Computed values

Q: What does SevenNet-l3i5 (machine-learned potential) give for the (100) surface of BaZnOS in Cmcm (5.9 Å film)?
A: The surface energy σ is 0.56 J m-2.

Task: estimate the HSE06 result for a (1 1 0)-oriented Al1 H4 Li1 surface in P-43m, #215 (14.2 Å thick layer).
Answer: calculated bandgap energy 4.64 eV

Task: estimate the GGA-PBEsol result for the (001) surface of alpha-MoSi2 in I4/mmm (3.9 Å film).
Answer: WF 4.42 eV
In experiments on MoSi2 (I4/mmm), the work function is 4.5 eV (approximate mid-value of reported values).

Task: estimate the SevenNet-0 (machine-learned potential) result for the V_C× defect in Nb₂CAs MAX phase (vs. pure elements, 32 atoms/cell).
Answer: defect formation energy 1.38 eV

Q: What does GGA-PBEsol give for Ge3Si in Pmn21?
A: The unit-cell edge length a is 3.947 angstrom, the unit-cell parameter b is 6.517 angstrom and the lattice parameter c is 6.832 angstrom.

Q: What does MACE-MPA-0 (machine-learned potential) give for In2Al3As3P2 in Imm2?
A: The isotropic shear modulus μ (Hill approximation) is 32.74 GPa, the polycrystalline Young's modulus (Hill) is 85.76 GPa, the maximum phonon frequency at Γ (simulation cell) is 397.0 cm⁻¹, the energy of mixing ΔE_mix (reference states: In₂Al₃P₅ and In₂Al₃As₅, both in space group Imm2) is -2.712 meV atom⁻¹, the Poisson's ratio (Voigt–Reuss–Hill average) is 0.310 and the theoretical Vickers hardness (H_v, empirical model) is 4.943 GPa.

Task: estimate the GGA-PBE result for a (1 1 0)-oriented ordered Hf₀.₅Zr₀.₅N surface in P4/mmm, #123 (6.8 Å thick layer).
Answer: mean NN distance 2.221 angstrom, film thickness measured between the outermost atomic centers 4.804 angstrom and minimum interatomic distance 2.144 angstrom

Task: estimate the GGA-PBE result for Cd1 Mg1 O6 Zn4 in Cm, #8.
Answer: hole effective mass m_h* harmonically averaged over directions 0.518 m₀, isotropic shear modulus μ (Hill approximation) 36.38 GPa, polycrystalline Young's modulus (Hill) 99.13 GPa, Poisson's ratio (Voigt–Reuss–Hill average) 0.362 and polycrystalline longitudinal sound velocity 5.658 km s⁻¹

Task: estimate the SevenNet-l3i5 (machine-learned potential) result for a (11-20)-oriented Sb1 Te2 Tl1 surface in R-3m, #166 (11.2 Å thick layer).
Answer: surface energy σ 0.26 J m-2

Q: What does r2SCAN+rVV10 give for SnPtSe4 in P2/m?
A: The unit-cell edge length a is 5.788 angstrom, the unit-cell parameter b is 3.785 angstrom, the lattice parameter c is 6.526 angstrom, the mass per unit volume is 7.314 g/cm^3, the mean NN distance is 2.555 angstrom and the interaxial angle β in the conventional cell is 91.20 deg.

Task: estimate the GGA-PBE result for Co2 Ge1 Ni1 in Fm-3m, #225.
Answer: total magnetic moment per atom 0.68 Bohr magnetons per atom

Q: What does GGA-PBE give for the Ta_Hf defect in Hf2 N3 Ti1 in Immm, #71 (doped with 10% tantalum)?
A: The D(E) averaged from about 0.4 eV below to about 0.4 eV above E_F is 0.392 states/eV per atom.